Simulation summary

r²SCAN run on a-In–Ga–Zn–O with cation ratio In:Ga:Zn = 10:1:1, In atom (bonded to 4 O; to 5 O without the defect; 2.42 Å from the defect) at an O vacancy (charge 0; the missing O was bonded to 3 In and 1 Ga; nearest metals Ga at 1.7 Å, In at 1.9 Å, In at 2.4 Å, In at 2.9 Å and In at 3.5 Å) (remark: not checked against measurements; a learned potential made the glass; with the core hole its sign may differ) finished: initial-state ΔBE(In 1s) vs. the In mean in the defect-free film = 0.36 eV, initial-state In 1s core-level binding energy shift relative to the same atom in the defect-free structure = 0.38 eV
r²SCAN run on a-In-Zn-O (cation ratio In:Zn = 5:1), In atom (bonded to 6 O; 3.18 Å from the defect) at an O vacancy (charge 0; the missing O was bonded to 3 In; nearest metals In at 2.3 Å, In at 2.3 Å, In at 2.4 Å, In at 2.8 Å and In at 3.2 Å) (remark: not checked against measurements; a learned potential made the glass; with the core hole its sign may differ) finished: initial-state ΔBE(In 1s) vs. the In mean in the defect-free film = -0.21 eV, initial-state In 1s core-level binding energy shift relative to the same atom in the defect-free structure = 0.08 eV
r²SCAN run on a-In-Ga-O (cation ratio In:Ga = 2:1), In atom (with a share of the trapped electrons; neighbours O at 2.10, 2.18 and 2.40 Å; H at 2.11 Å; nearest metal In at 2.82 Å; 1.4 Å from the defect) at an O vacancy with one H 2.6 Å away (charge -1; as H on metal; the missing O was bonded to 2 In and 1 Ga; the metals nearest to the vacant site are In at 1.4 Å, In at 1.9 Å, Ga at 2.2 Å, In at 3.4 Å and In at 3.4 Å) (remark: not checked against measurements; a learned potential made the glass; metals trap two of the electrons, and in HSE06 such forms are almost never as stable as charge +1; without the cell's charged background, about 0.2 eV higher per unit of positive charge; with the core hole its sign may differ) finished: initial-state ΔBE(In 1s) vs. the In mean in the defect-free film = 0.51 eV, initial-state In 1s core-level binding energy shift relative to the same atom in the defect-free structure = 1.09 eV